DFT (r2SCAN) predicts that strontium titanium oxide (SrTi₂O₅) [Cmcm] has a bulk modulus K of 148 GPa.